Simulation summary

We ran PET-OMat-S (machine-learned potential) on Cd5La (No. 191) and found that its lowest optical phonon frequency at Γ (imaginary shown as negative) is -30.41 cm-1. We ran HSE06 on TiNbSn2As2 (P4mm) and found that its volume per atom is 19.6 A^3/atom. When Al5In2As4P3 (No. 160) is calculated with PET-MAD-S 1.6 (machine-learned potential), the lowest optical phonon frequency at Γ (imaginary shown as negative) is 36.15 cm-1. When Ga3InBa (No. 119) (biaxially strained by +3% in the (001) plane, cell otherwise fixed) is calculated with r2SCAN, the calculated energy band gap is 0.00 eV. When KRb2TeH (No. 123) is calculated with SevenNet-l3i5 (machine-learned potential) (remark: without LO-TO splitting), the ω_max(Γ) is 681 cm-1. We ran SevenNet-l3i5 (machine-learned potential) on Sn2CuAuPt4 (No. 38) and found that its lowest optical phonon frequency at Γ (imaginary shown as negative) is 28.16 cm-1. We ran r2SCAN on Nb2Ti2C3N (No. 65) and found that its formation energy from the elements is -1.07 eV atom⁻¹. When Al6GaSb3As4 (No. 12) is calculated with PBEsol, the formation energy from the elements is -0.10 eV atom⁻¹.